Simulation summary

Calculations on the etch step (*O)2SiF2 + Cl2(g) → (*O)SiClF2 + *OCl (Cl2 breaking the Si-O back bond; once the site has reacted with 1 HF) on α-SiO2 (quartz) (10-10) with 7.6 vicinal Si–OH per nm² (1.31 nm² slab model) with HSE06-D3(BJ)//r2SCAN+rVV10 with a ωB97M-V cluster correction (remark: not checked against measurements) yield an energy of adsorption before reaction (negative = favourable) of -0.32 eV and a product energy relative to the separated reactants of 2.14 eV. Calculations on Pt at the Ru(0001)/bcc Ta(110) coincidence interface (energetically preferred site, coverage of one solute per 0.76 nm², surface cells matched 6:5, misorientation 19.5°, Ta in-plane strains 0.2% and -1.8%) with DFT (r2SCAN) (remark: an idealized interface, with no sites tried inside the Ta) yield a r_min(Pt–Ru) measured from the solute of 2.66 Å, a r_min(Pt–Ta) measured from the solute of 2.67 Å, a Bader charge of the Pt solute of -0.92 e and a Voronoi cell volume of the Pt solute of 14.8 Å^3. Calculations on the etch step *Ga + *PH2 + HF(g) → *Ga-F + PH3(g) (HF turning PH2 into PH3; once the site has reacted with 2 HF) on adsorbate-free GaP(110) (1.25 nm² slab model) with rev-vdW-DF2//r2SCAN+rVV10 (remark: not checked against measurements; a better way to the gas may need less; includes a rearrangement after desorption) yield a desorption energy of the gas-phase product of 0.92 eV. With PBEsol on HSE06 geometries, we obtain for a S atom occupying a N lattice site next to a Si atom occupying an Al lattice site in wurtzite AlN (P63mc) (charge +1, spin 1/2, about Cs symmetry, nucleus: Al with 4 N at 1.88 to 1.91 Å, 3.17 Å from the atom with the most spin, mean of 2 alike) a ²⁷Al CQ of 2.38 MHz and a N↑ − N↓ in the atom's Voronoi cell of 0.012 electrons.